Computed values

TaNbGe2Si2 [C2/m] | LDA (VWN) | average DOS within approximately ±0.2 eV of the Fermi level 0.295 states/eV per atom
Al3Cu2Rh [Cmmm] | PBEsol | average DOS within approximately ±0.2 eV of the Fermi level 0.214 states/eV per atom | Voigt–Reuss–Hill shear modulus 72.38 GPa | polycrystalline Young's modulus (Hill) 188.4 GPa | directionally averaged resistivity–mean free path product 14.72 10⁻¹⁶ Ω m² | Poisson's ratio (Voigt–Reuss–Hill average) 0.301 | longitudinal wave speed cL in a polycrystal 6.197 km/s
PPd2 [Fm-3m], with the lattice vectors of Cu2P | LDA | average DOS within approximately ±0.2 eV of the Fermi level 0.588 states/eV per atom | Fermi velocity averaged over the Fermi surface 6.338 10⁵ m/s
Sc3Si2Zn4 [P-62m] | r2SCAN+SOC | average DOS within approximately ±0.2 eV of the Fermi level 0.343 states/eV per atom
HfIn2Al [I-4m2] | AM05 | average DOS within approximately ±0.2 eV of the Fermi level 0.328 states/eV per atom | Fermi velocity averaged over the Fermi surface 6.785 10⁵ m/s
CaCd2Sn2Sr [P3m1] | LDA | average DOS within approximately ±0.2 eV of the Fermi level 0.121 states/eV per atom
Mo2NiPt [Pmmm] | SCAN | average DOS within approximately ±0.2 eV of the Fermi level 0.747 states/eV per atom | Fermi velocity averaged over the Fermi surface 3.755 10⁵ m/s
CoGa2 [P4/mmm], (110) biaxial strain, ε = -2% | rMGGAC | average DOS within approximately ±0.2 eV of the Fermi level 0.513 states/eV per atom | Fermi velocity averaged over the Fermi surface 5.498 10⁵ m/s
B4ScY [Immm] | PBEsol | average DOS within approximately ±0.2 eV of the Fermi level 0.329 states/eV per atom | Voigt–Reuss–Hill shear modulus 175.8 GPa | polycrystalline Young's modulus (Hill) 399.9 GPa | orientationally averaged unscreened plasma frequency 5.237 eV | directionally averaged resistivity–mean free path product 10.74 10⁻¹⁶ Ω m² | Poisson's ratio (Voigt–Reuss–Hill average) 0.138
Cu6PdRh [P4/mmm], with the lattice vectors of RhNiCu6 | LDA (remark: doubtful) | average DOS within approximately ±0.2 eV of the Fermi level 0.666 states/eV per atom
SrZn2GeSi [I4mm] | rev-vdW-DF2 | average DOS within approximately ±0.2 eV of the Fermi level 0.209 states/eV per atom
As2MoTa [Imm2], (100) biaxial strain, ε = -1% | r²SCAN | average DOS within approximately ±0.2 eV of the Fermi level 0.334 states/eV per atom | Fermi velocity averaged over the Fermi surface 4.949 10⁵ m/s | orientationally averaged unscreened plasma frequency 3.727 eV | directionally averaged resistivity–mean free path product 18.81 10⁻¹⁶ Ω m² | E_strain 3.323 meV atom⁻¹ | mean in-plane stress σ∥ (positive = tensile) -3.200 GPa
MoV2C2 [R-3m], on the lattice of TiV2C2 | r²SCAN | average DOS within approximately ±0.2 eV of the Fermi level 0.713 states/eV per atom | orientationally averaged unscreened plasma frequency 5.699 eV | basal-plane Drude plasma energy ħω_p 5.564 eV | ħω_p,c 5.960 eV | directionally averaged resistivity–mean free path product 6.490 10⁻¹⁶ Ω m² | basal-plane ρλ 6.711 10⁻¹⁶ Ω m²
GaO6V3 [R3], with the lattice vectors of ScV3O6 | PBEsol | average DOS within approximately ±0.2 eV of the Fermi level 0.743 states/eV per atom | spin polarisation of the electronic states near the Fermi level 99.71 % | largest local magnetic moment (spin contribution) 1.633 μB
Li3Ni [P4/mmm] | PBEsol | average DOS within approximately ±0.2 eV of the Fermi level 0.622 states/eV per atom | Fermi velocity averaged over the Fermi surface 4.584 10⁵ m/s | Voigt–Reuss–Hill shear modulus 11.70 GPa | polycrystalline Young's modulus (Hill) 31.14 GPa | c11 63.20 GPa | c12 9.08 GPa
YPt3Ge [P4mm] | AM05 | average DOS within approximately ±0.2 eV of the Fermi level 0.418 states/eV per atom